Calculated properties

With HSE, we obtain for orthorhombic Cu<sub>2</sub>O<sub>7</sub>ThTi<sub>2</sub> in Cmcm, #63 a total magnetic moment per atom of 0.00 Bohr magnetons per atom.
Calculations on cubic B<sub>2</sub>O<sub>7</sub>Zn<sub>4</sub> in F4<sub>1</sub>32, #210 with r²SCAN yield a total magnetic moment per atom of 0.00 Bohr magnetons per atom.